r2SCAN+rVV10 with HSE06 band edges run on Pm-3m CsPbCl3(110) with a Fm-3m Rb2Se(110) overlayer finished: ΔE_v (Rb2Se relative to CsPbCl3) = 0.178 eV, ΔE_c (Rb2Se relative to CsPbCl3) = 1.26 eV
DFT-r2SCAN run on Al3Nd2Pt (R-3m) finished: first-step magnesium uptake by weight of starting material = 2.2 %
r2SCAN+rVV10 run on Pnma BaBr2(001) on P63/mmc BaNiO3(10-10), fit 2 finished: work of separation (WoS) = 0.493 J m⁻², shortest film–substrate distance = 2.62 Å, interface dipole = 2.12 eV
r2SCAN+rVV10 run on Ba(110)/CaF2(111) (fluorite type) (remark: this method failed a lab check: a work of adhesion's change between two substrates) finished: interfacial cleavage energy = 0.300 J m⁻², work of adhesion W_ad (at most 2γ_metal) = 0.301 J m⁻², contact angle θ = 104 degrees
r2SCAN with hybrid band edges run on amorphous BYO3 on GaN (remark: a learned potential made the glass; this method failed a lab check: barrier for electrons) finished: conduction band offset (CBO, BYO3 minus GaN) = 2.70 eV
r2SCAN+rVV10 run on film of Pnma NaMgF3(010) on Cmce Bi2TeO6(010), lattice match 2 finished: work of separation (WoS) = 1.48 J m⁻², shortest film–substrate distance = 2.03 Å, interface dipole = -0.970 eV
r2SCAN+rVV10 run on film of Fm-3m MgSe(100) on C222_1 Y3TaO7(010) finished: work of separation (WoS) = 0.790 J m⁻², shortest film–substrate distance = 1.88 Å, interface dipole = -0.250 eV
r2SCAN+rVV10 with HSE06 band edges run on R-3c Al2O3(01-12) with a Fm-3m SrF2(111) overlayer, lattice match 2 finished: ΔE_v (SrF2 relative to Al2O3) = -2.82 eV, ΔE_c (SrF2 relative to Al2O3) = -1.94 eV
r2SCAN+rVV10 with HSE06 band edges run on F-43m AlSb(100) with an Ima2 Ba2In2O5(100) overlayer finished: ΔE_v (Ba2In2O5 relative to AlSb) = -1.18 eV, ΔE_c (Ba2In2O5 relative to AlSb) = -0.556 eV
DFT-r2SCAN run on PtSi/GaAs(110) Schottky junction finished: interfacial energy per unit area (γ_int) = 0.818 J m⁻²
r2SCAN+rVV10 run on TiN(001)/Sr-terminated SrZrO3(010) (orthorhombic perovskite type) finished: interfacial distance = 2.31 Å
r2SCAN+rVV10 with HSE06 band edges run on P2_13 FeSi(110) with an Immm Na2PtO2(001) overlayer finished: ΔE_v (Na2PtO2 relative to FeSi) = -1.44 eV, ΔE_c (Na2PtO2 relative to FeSi) = 0.292 eV
r2SCAN+rVV10 with HSE06 band edges run on F-43m GaP(110) with a Pnma YScO3(100) overlayer finished: ΔE_v (YScO3 relative to GaP) = -2.76 eV, ΔE_c (YScO3 relative to GaP) = 1.33 eV
DFT-r2SCAN run on As4BeGe2Zn (I-4) finished: atomic volume = 21.1 Å³ per atom
r2SCAN+rVV10 run on P42/mnm ZnSb2O6(101) on R-3c Al2O3(01-12) finished: work of separation (WoS) = 1.54 J m⁻², shortest film–substrate distance = 1.78 Å, interface dipole = 0.978 eV
r2SCAN+rVV10 with HSE06 band edges run on P6_3/mmc Sr(0001) on P4/nmm BaHCl(001) (remark: this method failed a lab check: a barrier's change between two metals on one substrate) finished: Schottky barrier to the conduction band = 0.210 eV, Schottky barrier to the valence band = 4.22 eV
r2SCAN+rVV10 with HSE06 band edges run on P6_3/mmc InSe(0001) with a R-3c Al2O3(0001) overlayer finished: ΔE_v (Al2O3 relative to InSe) = -1.06 eV, ΔE_c (Al2O3 relative to InSe) = 6.02 eV
r2SCAN+rVV10 run on BN (boron nitride) (F-43m) finished: net magnetic moment μ = 0.00 μB per atom
r2SCAN+rVV10 run on film of Cmc2_1 Si2N2O(110) on I4/mmm Ba2ZrS4(001) finished: work of separation (WoS) = 2.00 J m⁻², shortest film–substrate distance = 2.12 Å, interface dipole = 2.19 eV
DFT-r2SCAN run on B8C4Sc2Ti2V3W5 (Amm2), partner: MgO(001) finished: r²SCAN work of adhesion W_ad with MgO(001) = 0.88 J m⁻²
r2SCAN+rVV10 run on film of Cmcm ZrSi2(001) on C2/c Nb2O5(100) (remark: this method failed a lab check: work of separation) finished: work of separation (WoS) = 1.32 J m⁻²
r2SCAN+rVV10 with HSE06 band edges run on Cmc2_1 BaZnF4(110) with a Pm-3m SrTiO3(110) overlayer finished: ΔE_v (SrTiO3 relative to BaZnF4) = 1.80 eV, ΔE_c (SrTiO3 relative to BaZnF4) = -2.03 eV
DFT-r2SCAN run on Er4Ga6Ir7 (211) surface (Im-3m) finished: vacuum work function = 3.75 eV
DFT-HSE06 run on O10Zr9 (C2) finished: calculated energy gap = 0.46 eV